## A15 V<sub>3</sub>Pt in #223, Bi at the vanadium position (Bi<sub>V</sub>), 1 of 24 replaced
MACE-MPA-0 (machine-learned potential) results
substitution energy: 2.3 eV

## trigonal ordered Ga<sub>0.75</sub>Al<sub>0.25</sub>As<sub>0.125</sub>Sb<sub>0.875</sub> in #156, neutral Ga vacancy (VGa) (site 5 of 6), pure-element reservoirs, 48-atom supercell
SevenNet-l3i5 (machine-learned potential) results
energy of formation: 1.5 eV

## monoclinic Cr<sub>2</sub>Ag<sub>2</sub>SbS<sub>6</sub> in #12
DFT-LDA results
magnetic moment per atom: 0.5 μ_B/atom

## monoclinic La<sub>3</sub>BiIn<sub>4</sub>O<sub>12</sub> in #6
HSE06@PBE results
calculated band gap E<sub>g</sub>: 4.1 eV

## monoclinic ordered TaSe<sub>1.75</sub>S<sub>0.25</sub> in #8
rev-vdW-DF2 results
remark: doubtful: it includes the strain energy of another functional's geometry
formation energy from the elements: -0.8 eV atom⁻¹

## ZrSn<sub>2</sub>S<sub>2</sub>Se<sub>4</sub>, As at the Se position (AsSe) (site 4 of 4) in a sheet, 1 of 12 replaced
HSE06 hybrid DFT results
remark: doubtful: the k-mesh, or the interpolation on it, may be too coarse
E<sub>vac</sub> − E<sub>F</sub>: 6.2 eV

## monoclinic ordered In<sub>0.125</sub>Ga<sub>0.875</sub>Se<sub>0.5</sub>S<sub>0.5</sub> in #6
PBEsol0 results
calculated widest band gap in the vicinity of the Fermi level: 2.594 eV
calculated gap between the highest occupied and lowest unoccupied levels: 2.594 eV

## PbZrF<sub>6</sub>, film with its surfaces parallel to the (110) planes, around 9 angstroms thick, outermost fluorine swapped out for bromine
HSE06 hybrid DFT results
calculated minimum direct energy gap: 4.800 eV

## rhombohedral CsSrBr<sub>3</sub>(11-20) surface in #148, 8.1 Å slab
PET-OMAD-S+D3(BJ) (machine-learned potential) results
surface energy σ: 0.3 J/m^2

## ZrSn2SSe5 in Cm, neutral Sn vacancy (next to 6 Se), 27-atom cell, from the pure elements
HSE06+D3(BJ) results
remark: doubtful: it includes the strain energy of another functional's geometry
energy of formation: 4.0 eV

## Sc2FePt in P4/mmm, (110) surface, 4.5 Å film
DFT (PBEsol) results
E<sub>vac</sub> − E<sub>F</sub>: 3.2 eV

## monoclinic Cs<sub>3</sub>GaP<sub>2</sub> in #14, Cd at the Ga position (CdGa) (site 1 of 2), 1 of 8 replaced
DFT (PBEsol) results
remark: doubtful
substitution energy: 1.3 eV

## monoclinic Ag<sub>4</sub>Al<sub>3</sub>(110) surface in #12, 8.3 Å slab
HSE06 hybrid DFT results
remark: doubtful: it includes the strain energy of another functional's geometry
surface energy σ: 1.0 J/m^2

## Y6Bi5Te in C2/m, (010) surface, 13.2 Å film
DFT-LDA results
remark: doubtful: it includes the strain energy of another functional's geometry
surface energy σ: 1.2 J/m^2

## orthorhombic Mg<sub>2</sub>GeO<sub>4</sub>(010) surface in #55, 18.0 Å slab
HSE06 hybrid DFT results
electron affinity χ: 2.4 eV

## Ca3RhZn3 in P-1, neutral Zn vacancy (7-fold site), 28-atom cell
SG4 results
electronic density of states near the Fermi level (within about 0.4 eV): 0.604 states/eV per atom